| compound | symmetry | functional | remark | formation energy [eV/atom] |
|---|---|---|---|---|
| AuTa | Cmcm | PET-OMat-S (machine-learned potential) | - | -0.02 |
| AlGaGe₂Sr | I4̄m2 | PET-MAD-S 1.6 (machine-learned potential) | doubtful: it relaxed to a cell whose proportions differ from the given one's by over 8% | -0.38 |
| Hf₂La₂O₇ | C2/m | MACE-MPA-0+D3(BJ) (machine-learned potential) | - | -3.67 |
| AgAu₂Sn₂ | P3̄m1 | HSE | - | -0.07 |
| Cd₄Mg₂Te₇Zn | R3m | GGA-PBEsol | - | -0.50 |
| Mn2Al | I4/mcm | PET-OMat-S (machine-learned potential) | not the ground state | 0.11 |
| CdZn3Se3Te | Cm | r²SCAN+SOC | doubtful: it includes the strain energy of another functional's geometry | -0.70 |
| Hf₂S₅SeZr | Cm | DFT-LDA | doubtful: it includes the strain energy of another functional's geometry | -1.63 |